* Al/Ru-terminated RuAl(110) surface with adsorbed Al(CH3CH(CH2)CH3)2Cl: detailed balance with unit sticking on r2SCAN+rVV10//rev-vdW-DF2 (remark: the same calculation in rev-vdW-DF2 missed its lab check on binding energies; the slab's lower magnetic state isn't used) log10 k_des(200 °C) in s⁻¹ -11.8, log10 k_des(300 °C) in s⁻¹ -6.3, log10 k_des(400 °C) in s⁻¹ -2.5